calcium chromium platinum germanide Ca₂CrPt₄Ge₃ [P-4m2] / r2SCAN meta-GGA / nearest neighbours (Pt–Ge): 2.42 Å / nearest neighbours (Cr–Pt): 2.55 Å / nearest neighbours (Ca–Ge): 3.18 Å
intermetallic Sc₅Pt₃ [P4/ncc] / r2SCAN meta-GGA / nearest neighbours (Sc–Pt): 2.73 Å
potassium lead cadmium chloride K₂PbCdCl₆ [P4mm] / r2SCAN+rVV10 / nearest neighbours (Cd–Cl): 2.51 Å / nearest neighbours (Pb–Cl): 2.79 Å / nearest neighbours (K–Cl): 3.27 Å
intermetallic Er₄NiGa₁₂ [Im-3m] / r2SCAN meta-GGA / nearest neighbours (Ni–Ga): 2.43 Å / nearest neighbours (Ga–Ga): 2.77 Å / nearest neighbours (Er–Ga): 2.99 Å
Ba1 Cu1 O6 Se2 [P2₁/c] / r2SCAN meta-GGA / nearest neighbours (Se–O): 1.67 Å / nearest neighbours (Cu–O): 1.93 Å / nearest neighbours (Ba–O): 2.79 Å
orthorhombic lanthanum ytterbium oxide [Pnma] / r2SCAN meta-GGA / nearest neighbours (Yb–O): 2.20 Å / nearest neighbours (La–O): 2.38 Å
copper iron oxide Cu₆FeO₈ [Fm-3m] / r2SCAN+U / nearest neighbours (Cu–O): 1.90 Å / nearest neighbours (Fe–O): 2.18 Å
copper aluminum silicide Cu₅Al₂Si [Pbam] / r2SCAN meta-GGA / nearest neighbours (Cu–Si): 2.50 Å / nearest neighbours (Cu–Al): 2.55 Å
Ge1 Rh1 Se4 [C2/m] / r2SCAN+rVV10 / nearest neighbours (Rh–Se): 2.46 Å / nearest neighbours (Ge–Se): 2.52 Å
intermetallic ScMg₂Zn₃ [P-3m1] / r2SCAN meta-GGA / nearest neighbours (Sc–Zn): 2.80 Å / nearest neighbours (Mg–Zn): 2.81 Å
intermetallic Mg₂Ag₄Ga₅ [Immm] / r2SCAN meta-GGA / nearest neighbours (Ga–Ga): 2.56 Å / nearest neighbours (Ag–Ga): 2.60 Å / nearest neighbours (Mg–Ag): 2.85 Å
AcCoIO6 [P312] / r2SCAN meta-GGA / nearest neighbours (I–O): 1.89 Å / nearest neighbours (Co–O): 2.08 Å / nearest neighbours (Ac–O): 2.53 Å